{"compound": "4H-SiC", "space_group": "No. 186", "system": "tungsten at the silicon position (WSi), 4H polytype, charge +1, spin 1/2, on the quasi-cubic site of Si, about Cs symmetry, nucleus: C with 3 Si at 1.89 to 1.91 Å and 1 W at 2.01 Å, 2.01 Å from the atom with the most spin", "method": "r2SCAN on HSE06 geometries", "remark": "in a test radical the isotropic part was over 25% off the all-electron value", "¹³C Fermi contact term a [MHz]": -12.1, "¹³C anisotropic hyperfine parameter b (A∥ = a + 2b) [MHz]": 1.71}
{"compound": "cubic C", "space_group": "No. 227", "system": "vacancy paired with a boron substitutional (VC–BC), charge -1, spin 1, about C3v symmetry, nucleus: C with 4 C at 1.50 to 1.55 Å, 1.5 Å from the atom with the most spin, mean of 6 alike", "method": "PBEsol on HSE06 geometries", "¹³C Fermi contact term a [MHz]": -4.91, "¹³C anisotropic hyperfine parameter b (A∥ = a + 2b) [MHz]": 1.11, "Voronoi spin population of the atom [electrons]": 0.009}